Simulation summary

splitting of surface-bound Al(CH$_{3}$) into one aluminum adatom and adsorbed CH$_{3}$ on the (10$\bar{1}$5) face of ruthenium by rev-vdW-DF2 (remark: this method puts whole depositions too far uphill) -> Δ$_{r}$E for separately adsorbed species -0.36 eV
a free-standing (111) film of 5 cation layers cut from monoclinic (P21/c) Hf0.5Zr0.5O2, Hf and Zr in alternate planes, with 6 H2O taken up on each face per 49 Å² cell by r2SCAN+rVV10 (remark: not checked against measurements; some molecules are loosely bound and turn easily; sensitive to the arrangement of H) -> average nearest-neighbour bond length in cation plane 1 starting from the higher-vacuum-level face 2.136 Å, average nearest-neighbour bond length in cation plane 2 starting from the higher-vacuum-level face 2.130 Å, average nearest-neighbour bond length in cation plane 3 starting from the higher-vacuum-level face 2.132 Å, average nearest-neighbour bond length in cation plane 4 starting from the higher-vacuum-level face 2.130 Å, average nearest-neighbour bond length in cation plane 5 starting from the higher-vacuum-level face 2.137 Å
clean Ag(111), ordered monolayer of the carboxylic acid C9H18O2 (R-COOH → RCOO* + ½ H2, R = octyl) by optB88-vdW on rev-vdW-DF2 geometries (remark: not checked against measurements; a small difference, which magnifies errors) -> differential reaction energy per molecule from 3.97 to 4.63 molecules/nm² (negative = favorable) -1.1 eV, differential reaction energy per molecule from 4.63 to 5.56 molecules/nm² (negative = favorable) -1.7 eV
α-cristobalite SiO$_{2}$(101) with 4.9 Q3 silanols (single Si-OH) per nm², reaction OH* + aniline → NHPh* + H2O (surface group's replacement), 1.63 nm² surface cell by r2SCAN+rVV10 (remark: not checked against measurements) -> binding energy before reaction (negative if bound) -0.80 eV, energy change on going from the separated reactants to the separated products 0.25 eV, reaction energy at the most stable site found, from separated reactants to separated products 0.17 eV, reaction energy ΔE, separated reactants → adsorbed products (before desorption) -0.02 eV, energy needed to release the adsorbed product into the gas phase 0.27 eV
gaseous disilazane, Si atom (bonded to 3 H and N; one of 2 alike), free molecule by PBEsol ΔSCF on r2SCAN+rVV10 geometries -> binding energy E$_{b}$ of the silicon 2p3/2 level with respect to the vacuum level on a scale anchored to one measured peak 107.05 eV, Si 2p3/2 core-level shift with respect to Si bound to 4 H atoms in gaseous SiH$_{4}$ -0.05 eV
monoclinic HfO$_{2}$, $\mathrm{Ni_{i}}$ center, charge +3, spin 1/2, about C1 symmetry, nucleus: Ni with 4 O at 1.83 Å and 2 Hf at 2.56 to 2.61 Å, part of the defect and with the most spin by HSE06 hybrid DFT (remark: not checked against measurements) -> C$_{Q}$(⁶¹Ni) 44.9 MHz, electric field gradient asymmetry parameter 0.18
a-InGaZnO$_{4}$ at a low density of 4.75 g/cm³, O atom (bonded to 1 In and 2 Ga at 1.81 to 2.13 Å), quenched sample no. 7, free of defects by HSE06 on r2SCAN geometries (remark: such values missed their lab check; a learned potential made the glass) -> C_Q(¹⁷O) 4.96 MHz
CCCHCHCCC adsorbate on Mo(110) by RPBE//rev-vdW-DF2 (remark: the same calculation in rev-vdW-DF2 missed its lab check) -> formation energy referenced to gas-phase CH$_{4}$ and H$_{2}$ 8.34 eV